Simulation summary

- cubic MgTaRuPt (F$\bar{4}$3m, #216): DFT (LDA) density of states within about 0.2 eV of the Fermi level 0.764 states/eV per atom, mean Fermi velocity 3.243 10⁵ m/s
- orthorhombic Al$_4$NP$_2$Sb (Amm2, #38), +4.5% shear strain between [010] and [001]: DFT-PBEsol density of states within about 0.2 eV of the Fermi level 0.192 states/eV per atom, energy relative to the unstrained cell 6.414 meV/atom, shear stress 2.379 GPa
- Hf2Au4Cd3 (P-3m1): DFT (LDA) density of states within about 0.2 eV of the Fermi level 0.419 states/eV per atom
- tetragonal WNi$_4$Al$_3$ (I4/mmm, #139), +2% uniaxial strain along [001]: DFT (r2SCAN) density of states within about 0.2 eV of the Fermi level 0.537 states/eV per atom, energy relative to the unstrained cell 1.968 meV/atom, uniaxial stress, positive in tension 2.395 GPa
- gamma-titanium aluminide: SCAN density of states within about 0.2 eV of the Fermi level 0.760 states/eV per atom, mean Fermi velocity 4.171 10⁵ m/s
- orthorhombic Mo$_3$B$_4$ (Immm, #71), on the lattice of Cr3B4: HISS+SOC density of states within about 0.2 eV of the Fermi level 0.244 states/eV per atom
- hexagonal YCoGe (P6$_3$/mmc, #194): hybrid DFT (HSE06) (remark: doubtful: a missing or small moment may come from starting with too little spin, or none) density of states within about 0.2 eV of the Fermi level 0.646 states/eV per atom
- tetragonal Mg$_2$HfPb (P4/mmm, #123), +2.25% shear strain between [100] and [001]: MS0 density of states within about 0.2 eV of the Fermi level 0.447 states/eV per atom, mean Fermi velocity 6.163 10⁵ m/s, energy relative to the unstrained cell 1.731 meV/atom, shear stress 1.112 GPa
- hexagonal NiSe$_2$ (nickel diselenide) (P6$_3$/mmc, #194): DFT (r2SCAN) density of states within about 0.2 eV of the Fermi level 0.548 states/eV per atom
- monoclinic ScAg$_5$ (C2/m, #12), +1% biaxial strain in the (010) plane: DFT-PBEsol density of states within about 0.2 eV of the Fermi level 0.465 states/eV per atom, energy relative to the unstrained cell 0.676 meV/atom, mean in-plane stress, positive in tension 0.590 GPa
- tetragonal Ti$_2$Cr (I4/mmm, #139), -1.5% biaxial strain in the (001) plane: SCAN density of states within about 0.2 eV of the Fermi level 1.554 states/eV per atom, mean Fermi velocity 2.553 10⁵ m/s, energy relative to the unstrained cell 6.463 meV/atom, mean in-plane stress, positive in tension -4.423 GPa
- cubic BaYPt$_4$ (F$\bar{4}$3m, #216): hybrid DFT (HSE06) density of states within about 0.2 eV of the Fermi level 0.488 states/eV per atom
- orthorhombic Sr$_2$Mn$_4$Si$_3$Ge (Amm2, #38): hybrid DFT (HSE06) density of states within about 0.2 eV of the Fermi level 0.378 states/eV per atom, spin polarisation near the Fermi level 4.99 %, largest spin moment on one atom 3.636 μB
- orthorhombic Ti$_4$CoGa$_3$ (Pmm2, #25), on the lattice of Zr4CoGa3: BEEF-vdW density of states within about 0.2 eV of the Fermi level 1.082 states/eV per atom
- tetragonal ScMnCu$_2$ (P4/mmm, #123): DFT (LDA) density of states within about 0.2 eV of the Fermi level 0.718 states/eV per atom, mean Fermi velocity 3.210 10⁵ m/s, spin polarisation near the Fermi level -77.71 %, largest spin moment on one atom 2.105 μB
- tetragonal CrPd$_2$Ag (P4/mmm, #123): DFT (r2SCAN) density of states within about 0.2 eV of the Fermi level 0.654 states/eV per atom, mean Fermi velocity 4.180 10⁵ m/s, spin polarisation near the Fermi level 60.76 %, shear modulus (Hill average) 55.41 GPa, Young's modulus (Hill average) 146.9 GPa, elastic constant C11 191.9 GPa
- tetragonal CaCu$_6$As$_2$ (P4/mmm, #123): optB88-vdW density of states within about 0.2 eV of the Fermi level 0.310 states/eV per atom
- MoMnFeZn (F-43m): DFT-PBEsol density of states within about 0.2 eV of the Fermi level 0.943 states/eV per atom, mean Fermi velocity 1.835 10⁵ m/s, spin polarisation near the Fermi level -77.80 %, largest spin moment on one atom 0.721 μB, magnetocrystalline anisotropy (positive for an easy axis) 0.000 meV/atom, magnetocrystalline anisotropy per volume (positive for an easy axis) 0.000 MJ/m³
- ScTiP2 (R-3m): hybrid DFT (HSE06) density of states within about 0.2 eV of the Fermi level 0.405 states/eV per atom, mean Fermi velocity 5.768 10⁵ m/s
- FeCo2PtN (P4/mmm), at 9 GPa: DFT-PBEsol density of states within about 0.2 eV of the Fermi level 0.856 states/eV per atom, spin polarisation near the Fermi level -52.22 %, largest spin moment on one atom 2.513 μB, magnetocrystalline anisotropy (positive for an easy axis) -0.030 meV/atom, magnetocrystalline anisotropy per volume (positive for an easy axis) -0.465 MJ/m³, orbital moment of the most magnetic element 0.033 μB
- monoclinic YAgGa (C2/m, #12): DFT (r2SCAN) density of states within about 0.2 eV of the Fermi level 0.441 states/eV per atom, shear modulus (Hill average) 43.92 GPa, Young's modulus (Hill average) 112.0 GPa, Poisson's ratio (Hill average) 0.275, longitudinal speed of sound in a polycrystal 4.489 km/s, transverse speed of sound in a polycrystal 2.501 km/s
- rhombohedral ZrTiV$_3$Co (R3m, #160): hybrid DFT (HSE06) density of states within about 0.2 eV of the Fermi level 0.323 states/eV per atom
- monoclinic Ir$_3$Pt$_2$Ag (Cm, #8): DFT-PBEsol density of states within about 0.2 eV of the Fermi level 1.157 states/eV per atom
- cubic Sc$_2$Ti$_6$N (Fm$\bar{3}$m, #225), +1.5% uniaxial strain along [001]: revTPSS density of states within about 0.2 eV of the Fermi level 1.290 states/eV per atom
- orthorhombic SrCa$_3$Ir$_2$Ag$_2$N$_2$ (Fmmm, #69): hybrid DFT (HSE06) density of states within about 0.2 eV of the Fermi level 0.367 states/eV per atom, shear modulus (Hill average) 43.02 GPa, Young's modulus (Hill average) 109.4 GPa, Poisson's ratio (Hill average) 0.271, longitudinal speed of sound in a polycrystal 4.473 km/s, transverse speed of sound in a polycrystal 2.506 km/s
- rhombohedral ordered Mo$_{1.5}$W$_{1.5}$Si (R32, #155), +1% biaxial strain in the (0001) plane: LAK density of states within about 0.2 eV of the Fermi level 0.429 states/eV per atom
- tetragonal Sc$_2$ZrAs$_3$ (I4/mmm, #139), on the lattice of Sc2TiAs3: LDA (VWN) density of states within about 0.2 eV of the Fermi level 0.293 states/eV per atom
- tetragonal Ta$_2$In (I4/mmm, #139): hybrid DFT (HSE06) density of states within about 0.2 eV of the Fermi level 0.519 states/eV per atom, mean Fermi velocity 5.158 10⁵ m/s, shear modulus (Hill average) 85.23 GPa, Young's modulus (Hill average) 216.1 GPa, elastic constant C11 234.7 GPa, elastic constant C12 159.0 GPa
- trigonal Ni$_2$InSn$_2$ (P3m1, #156): WC density of states within about 0.2 eV of the Fermi level 0.528 states/eV per atom
- orthorhombic Co$_2$Ag$_3$Ni$_3$ (Amm2, #38): DFT-PBEsol density of states within about 0.2 eV of the Fermi level 0.943 states/eV per atom, spin polarisation near the Fermi level -65.74 %, largest spin moment on one atom 1.783 μB
- cubic YGa$_3$ (Pm$\bar{3}$m, #221), -2% biaxial strain in the (001) plane: DFT (r2SCAN) density of states within about 0.2 eV of the Fermi level 0.390 states/eV per atom, mean Fermi velocity 7.706 10⁵ m/s, energy relative to the unstrained cell 9.328 meV/atom, mean in-plane stress, positive in tension -3.862 GPa
- rhombohedral Sc$_4$CoPd$_2$Zn (R$\bar{3}$m, #166): DFT (r2SCAN) density of states within about 0.2 eV of the Fermi level 0.574 states/eV per atom, shear modulus (Hill average) 43.41 GPa, Young's modulus (Hill average) 115.1 GPa, elastic constant C11 167.6 GPa, elastic constant C12 86.24 GPa, elastic constant C13 79.71 GPa